First-principles data

At the PBEsol level, orthorhombic GaAl3As3Sb in Imm2 shows an energy per atom referenced to the R3m atomic arrangement of 2.334 meV per atom.

At the revPBE+D3(BJ) level, CuAu-ordered Ga2AsSb in P-4m2 (Pm order with 67% unlike pairs) (remark: doubtful: it includes the strain energy of another functional's geometry) shows an energy per atom referenced to the R3m atomic arrangement of -4.679 meV per atom.

According to optB88-vdW, monoclinic Ge4SeS3 in Pm (remark: doubtful: it includes the strain energy of another functional's geometry) has an energy per atom referenced to the R3m atomic arrangement of -1.619 meV per atom.

According to bond-order (force field), tetragonal Cd2SeTe in P-4m2 has an energy per atom referenced to the R3m atomic arrangement of -8.975 meV per atom.

According to PBE, tetragonal NbSiC2 in P-4m2 (Pm ordered phase, 67% dissimilar pairs) has an energy per atom referenced to the R3m atomic arrangement of 112.8 meV per atom.

According to PBEsol+D3(BJ), Zn2SSe in P-4m2 has an energy per atom referenced to the R3m atomic arrangement of -2.985 meV per atom.

At the BLYP level, monoclinic CaMgOS in P21/m (Pm ordered phase, 50% dissimilar pairs) shows an energy per atom referenced to the R3m atomic arrangement of -1.854 meV per atom.

According to HSE06, In2PAs in Ima2 (remark: doubtful: it includes the strain energy of another functional's geometry) has an energy per atom referenced to the R3m atomic arrangement of -0.625 meV per atom.

At the LDA level, orthorhombic GaAlP2 in Ima2 (remark: doubtful: it includes the strain energy of another functional's geometry) shows an energy per atom referenced to the R3m atomic arrangement of 0.318 meV per atom.

At the PBEsol+D3(BJ) level, orthorhombic Al2SbP in Ima2 (remark: doubtful: it includes the strain energy of another functional's geometry) shows an energy per atom referenced to the R3m atomic arrangement of -7.923 meV per atom.

According to PBE, tetragonal ZnSnN2 in P-4m2 has an energy per atom referenced to the R3m atomic arrangement of -96.89 meV per atom.

At the PBE0 level, monoclinic Bi3Sb5 in Cm (Cm ordered phase, 42% dissimilar pairs) (remark: doubtful: it includes the strain energy of another functional's geometry) shows an energy per atom referenced to the R3m atomic arrangement of 4.354 meV per atom.

According to HSE06, orthorhombic GaB3SbAs3 in Ima2 (Cm ordered phase, 42% dissimilar pairs) (remark: doubtful: it includes the strain energy of another functional's geometry) has an energy per atom referenced to the R3m atomic arrangement of 9.284 meV per atom.

According to revPBE+D3(BJ), rhombohedral Al2NP in R3m (Pm ordered phase, 50% dissimilar pairs) (remark: doubtful: it includes the strain energy of another functional's geometry) has an energy per atom referenced to the R3m atomic arrangement of 0.026 meV per atom.

At the LDA level, monoclinic TaSSe in P2/m (remark: doubtful: it includes the strain energy of another functional's geometry) shows an energy per atom referenced to the R3m atomic arrangement of -8.106 meV per atom.

At the r²SCAN level, B2NP in Ima2 (remark: doubtful: it includes the strain energy of another functional's geometry) shows an energy per atom referenced to the R3m atomic arrangement of -12.85 meV per atom.

According to PBE, CuAu-ordered Ga2PAs in P-4m2 (remark: doubtful: it includes the strain energy of another functional's geometry) has an energy per atom referenced to the R3m atomic arrangement of -2.111 meV per atom.

At the r²SCAN level, rhombohedral Cs2CdSeSO6 in R-3m (R-3m ordered phase, 0% dissimilar pairs) shows an energy per atom referenced to the R3m atomic arrangement of 2.150 meV per atom.

According to PET-MAD-S 1.6 (machine-learned potential), cubic GaAlAs2 in F-43m has an energy per atom referenced to the R3m atomic arrangement of -0.177 meV per atom.

At the optB88-vdW level, rhombohedral Y3Sc4N7 in R-3m (R-3m ordered phase, 43% dissimilar pairs) (remark: doubtful: it includes the strain energy of another functional's geometry) shows an energy per atom referenced to the R3m atomic arrangement of -1.238 meV per atom.

At the BLYP level, cubic Al2CO in F-43m (remark: doubtful: it includes the strain energy of another functional's geometry) shows an energy per atom referenced to the R3m atomic arrangement of 1.973 meV per atom.

At the PBEsol level, monoclinic PbSnSTe in P21/m shows an energy per atom referenced to the R3m atomic arrangement of -0.833 meV per atom.

At the r²SCAN level, monoclinic Cs4SnTeS3 in Cm (Cm ordered phase, 50% dissimilar pairs) (remark: doubtful: it includes the strain energy of another functional's geometry) shows an energy per atom referenced to the R3m atomic arrangement of 0.026 meV per atom.

At the LDA level, Ga2PSb in F-43m (remark: doubtful: it includes the strain energy of another functional's geometry) shows an energy per atom referenced to the R3m atomic arrangement of 0.296 meV per atom.

According to WC, CuAu-ordered InGaSb2 has an energy per atom referenced to the R3m atomic arrangement of -5.812 meV per atom.

According to PBE+D3(BJ), rhombohedral Cs2ZnSeSO6 in R-3m (R-3m ordered phase, 0% dissimilar pairs) has an energy per atom referenced to the R3m atomic arrangement of 3.881 meV per atom.

According to PBE0, orthorhombic K3RbSeTe4 in Ima2 (remark: doubtful: it includes the strain energy of another functional's geometry) has an energy per atom referenced to the R3m atomic arrangement of -0.970 meV per atom.

According to PBEsol, tetragonal Al2PAs in P-4m2 has an energy per atom referenced to the R3m atomic arrangement of -1.515 meV per atom.